Calculated properties

Ag2CaBa2S4 (space group C2/m) by r2SCAN+rVV10 shifted to the HSE06 gap => computed onset above band gap 0.24 eV, onset of direct absorption at 10 per μm 3.72 eV, direct absorption at 589 nm 0.00 per μm, efficiency of an ideal solar cell 0.5 μm thick by direct absorption 9.9 %